DFT results

[LDA] ordered Cs0.2K0.6Na0.2H [Cm]: volume = 20.3 Å³ per atom
[HISS] In2SnSb [R3m]: density of electronic states g(E) within roughly 0.2 eV on either side of the Fermi level = 0.373 states/eV per atom, average vF = 9.077 10⁵ m/s
[r²SCAN] PtLaAs [I41md], +3% biaxial strain in the (110) plane: relative change in the (110) interplanar spacing = -2.891 %
[GGA-PBEsol] SnVAsO6 [P312] (remark: not the ground state): computed E_gap = 0.00 eV